Computed values

Y,Ti-codoped polar orthorhombic (Pca2_1) HfO₂ with Y on 12.5% and Ti on 6.25% of the cation sites and compensating vacancies on 3.12% of the O sites, stress-free, one quasi-random Hf26Y4Ti2O62 cell by r2SCAN+rVV10 (remark: the polar phase is strongly distorted) -> average bond length of Ti 1.957 Å
polar o-ZrO₂ with 12.5% of the cations replaced by Ti, (111) film at -2% biaxial strain, one quasi-random Zr28Ti4O64 cell by r2SCAN+rVV10 -> average bond length of Ti 2.016 Å
anatase-phase TiO₂ in which 2 In and 1 Mo replace Ti atoms in a cell of 16 formula units, lowest arrangement found, stress-free, space group C2 by r2SCAN+rVV10 (remark: not checked against measurements) -> average Ti bond length 1.948 Å, min. Ti bond length 1.870 Å, effective coordination number of Ti 5.9, largest deviation of Ti from its ideal lattice site 0.15 Å, average In bond length 2.107 Å, min. In bond length 2.058 Å
(Ga, W) co-doped rutile TiO₂ with 2 Ga and 1 W on Ti sites in 16 formula units, lowest arrangement found, stress-free, space group Fmm2 by r2SCAN+rVV10 (remark: not checked against measurements) -> average Ti bond length 1.950 Å, min. Ti bond length 1.814 Å, effective coordination number of Ti 5.9, largest deviation of Ti from its ideal lattice site 0.17 Å, average Ga bond length 1.970 Å, min. Ga bond length 1.943 Å
superlattice of alternating (100) layers of anatase TiO₂ and ZrO₂, 3 and 1 cation planes in turn, stress-free, space group P21/m by r2SCAN+rVV10 (remark: not checked against measurements) -> average Ti bond length 1.955 Å, min. Ti bond length 1.868 Å, effective coordination number of Ti 5.8, largest deviation of Ti from its ideal lattice site 0.09 Å, average Zr bond length 2.054 Å, min. Zr bond length 2.010 Å